Ir4LaGe2 in #136 by r²SCAN -> electronic DOS at the Fermi energy 0.41 per eV per atom
ScZrRu in Cmcm by r²SCAN -> electronic DOS at the Fermi energy 0.66 per eV per atom
Sc2PtCu in P4/mmm by r²SCAN -> electronic DOS at the Fermi energy 0.65 per eV per atom
Mn2OF3 in #38 by r²SCAN+U -> electronic DOS at the Fermi energy 0.10 per eV per atom
NbRh3Ba4O12 in #166 by r²SCAN -> electronic DOS at the Fermi energy 0.084 per eV per atom
Mg2SrBa in #123 by r²SCAN -> electronic DOS at the Fermi energy 0.88 per eV per atom
BiIn6Zn in #12 by r²SCAN -> electronic DOS at the Fermi energy 0.44 per eV per atom
CuZnCr4Te8 in F-43m by r²SCAN+rVV10 -> electronic DOS at the Fermi energy 0.24 per eV per atom
Bi2NiMg4 in #140 by r²SCAN -> electronic DOS at the Fermi energy 0.44 per eV per atom
SnAg5Ba6 in #71 by r²SCAN -> electronic DOS at the Fermi energy 0.78 per eV per atom
SnCr5Se8 in #8 by r²SCAN -> electronic DOS at the Fermi energy 0.23 per eV per atom
Ir2YGe2 in #129 by r²SCAN -> electronic DOS at the Fermi energy 0.45 per eV per atom
GaFe2 in #62 by r²SCAN -> electronic DOS at the Fermi energy 0.41 per eV per atom
Hf2ZrGa4 in I4/mmm by r²SCAN -> electronic DOS at the Fermi energy 0.49 per eV per atom
Sc2RhAl in P4/mmm by r²SCAN -> electronic DOS at the Fermi energy 0.55 per eV per atom
La4SbSeS2 in #10 by r²SCAN+rVV10 -> electronic DOS at the Fermi energy 0.44 per eV per atom
GaAu5 in #11 by r²SCAN -> electronic DOS at the Fermi energy 0.25 per eV per atom
Sr3Ge2Si2 in #71 by r²SCAN -> electronic DOS at the Fermi energy 0.50 per eV per atom
Fe5Y2B4 in #69 by r²SCAN -> electronic DOS at the Fermi energy 0.28 per eV per atom
BaMgSi2 in Pnma by r²SCAN -> electronic DOS at the Fermi energy 0.18 per eV per atom
IrNi3La2 in #166 by r²SCAN -> electronic DOS at the Fermi energy 0.71 per eV per atom
Pt9Mg2Ge in #123 by r²SCAN -> electronic DOS at the Fermi energy 0.73 per eV per atom
ZnAgSr in #187 by r²SCAN -> electronic DOS at the Fermi energy 0.57 per eV per atom
PdIr2Zr3 in #65 by r²SCAN -> electronic DOS at the Fermi energy 0.74 per eV per atom
Ca2ZnIn8 in P4/mmm by r²SCAN -> electronic DOS at the Fermi energy 0.42 per eV per atom
Ga3Au3Ca in #11 by r²SCAN -> electronic DOS at the Fermi energy 0.36 per eV per atom
Co7Nb in #225 by r²SCAN -> electronic DOS at the Fermi energy 0.73 per eV per atom
AlGa2Ag6 in #2 by r²SCAN -> electronic DOS at the Fermi energy 0.26 per eV per atom
Mn2Fe3Sn(PO4)6 in P1 by r²SCAN+U -> electronic DOS at the Fermi energy 0.16 per eV per atom
Cu4SrP3 in #123 by r²SCAN -> electronic DOS at the Fermi energy 0.28 per eV per atom
AlAu2Te3 in #9 by r²SCAN+rVV10 -> electronic DOS at the Fermi energy 0.42 per eV per atom
SnCoV6 in #200 by r²SCAN -> electronic DOS at the Fermi energy 1.10 per eV per atom